Computed values

compound	symmetry	case	functional	remark	result	lab value
In3Sn3Se8	#166	chlorine dopant on a selenium site (next to 1 In and 3 Sn), 1 of 16 replaced	DFT (r2SCAN)	-	density of states within about 0.4 eV of the Fermi energy 0.254 states/eV per atom	-
Pb2AlTaO6	R-3	-	DFT-PBEsol	-	a 5.535 Å; c-axis length 13.56 Å	-
Zr8Si	I4/mmm	-	DFT (r2SCAN)	-	E_form -0.15 eV per atom	-
Nb3S4	#176	lanthanum dopant on a niobium site, 1 of 12 replaced	DFT (r2SCAN)	-	density of states within about 0.4 eV of the Fermi energy 0.345 states/eV per atom	-
ZrMnP(010) surface	#62	3.6 Å thick film	DFT (r2SCAN)	doubtful	work function Φ 3.91 eV	-
AuAg6Zn2(110) surface	#12	11.4 Å thick film	DFT (LDA)	-	calculated electronic band gap 0.00 eV	-
BaMnF4	#36	nickel dopant on a manganese site, 1 of 4 replaced	DFT-PBEsol	not the ground state	net spin magnetisation per cell 17 Bohr magnetons; largest on-site spin moment 4.286 Bohr magnetons	-
rock-salt SnSe	Fm-3m	-	DFT (r2SCAN)	-	a 6.009 Å; calculated density 6.052 g/cm³; average nearest-neighbor distance 3.005 Å; mean interatomic distance between selenium and its 6 nearest neighbouring atoms 3.005 Å	a = 6.02 Å (halite, 298 K); SnSe (orthorhombic, Pnma): density 6.18 g/cm³
CsKSr2STe2	Cm	-	DFT (LDA)	doubtful: it includes the strain energy of another functional's geometry	mixing enthalpy with respect to C2/m Cs2Sr2STe2 and C2/m K2Sr2STe2 2.141 meV atom⁻¹	-
CoSn2	I4/mcm	Sb substituting for Sn, 25% Sb	DFT (r2SCAN)	-	a 6.283 Å; c-axis length 5.524 Å; doped-site bond distance d_avg, averaged over the 15 nearest neighbours 3.146 Å; change in cell volume per atom 0.836 %	-
LaFeSn3	I4mm	(100) surface, 9.3 Å film	hybrid DFT (HSE06)	-	density of states within about 0.2 eV of the Fermi energy 0.335 states/eV per atom; spin polarization near the Fermi level -14.41 %; largest on-site spin moment 2.930 Bohr magnetons	-
HfFeNiSi2	#119	zinc dopant on a silicon site, 1 of 10 replaced	DFT (r2SCAN)	-	density of states within about 0.4 eV of the Fermi energy 0.502 states/eV per atom	-